Simulation summary

* amorphous In-Ga oxide (In:Ga = 3:1), O atom (neighbours Ga at 1.90 Å (which has 4 O), In at 2.13 Å (6 O), In at 2.13 Å (5 O), In at 2.49 Å (6 O)), defect-free, quenched sample 2, 1 eV broadening, energy scale calibrated to ZnO's measured peak: r²SCAN with half a core hole (remark: such values missed their lab check; a learned potential made the glass) O K-edge absorption onset at a cross section of 0.25 Mb 532.07 eV, O K-edge absorption centroid position in the 528–548 eV window 538.38 eV, O K-edge XAS peak position (1st of 2 peaks) 535.6 eV, energy of the 2nd of 2 peaks in the O K-edge XANES 537.6 eV
* (2×1) Si₀.₅Ge₀.₅(100) with one hydrogen atom chemisorbed on each atom of the surface dimers, etch step (*GeH)(*Si)2SiH + H2O(g) → (*Si)2SiH(OH) + *GeH2 (H2O breaking the Si-Ge dimer bond), initial d(Si–H) = 1.49 Å, d(Si–Si) = 2.35 and 2.36 Å, d(Si–Ge) = 2.46 Å at the reacting Si, 2.46 Å bond cleaved, 1.22 nm² supercell: transition-state theory on rev-vdW-DF2//r²SCAN+rVV10 (remark: r2SCAN+rVV10 missed its lab check on barriers; one random arrangement of the alloy) log₁₀[r(1 Torr, 25 °C)/s⁻¹] for reaction from the gas phase (r per free site) -12.4, log₁₀[r(1 Torr, 250 °C)/s⁻¹] for reaction from the gas phase (r per free site) -5.9, log₁₀[r(1 Torr, 600 °C)/s⁻¹] for reaction from the gas phase (r per free site) -2.3, base-10 logarithm of the first-order rate constant in s⁻¹ for reaction of the adsorbed reactant at 25 °C -6.0
* platinum replacing one host atom in the outermost plane of the iridium (100) surface: BEEF-vdW on rescaled rev-vdW-DF2 geometries (remark: the same calculation in rev-vdW-DF2 missed its lab check on pure metals; the real surface reconstructs, unlike this one) ΔE_sub (Pt from Pt(s), Ir to Ir(s)) -0.47 eV, solute segregation energy (zero at the corresponding site 3.8 Å deep, negative where this site is more stable) -0.67 eV
* the gas-phase reaction Zn(iPr-amd)(C2H5) → Zn(CH3CH(CH3)NC(CH3)NH)(C2H5) + CH3CHCH2, iPr-amd: N,N'-diisopropylacetamidinate: r²SCAN-D4//PBE0-D3(BJ) (remark: not checked against measurements) ΔH_rxn at 298 K 78.2 kJ/mol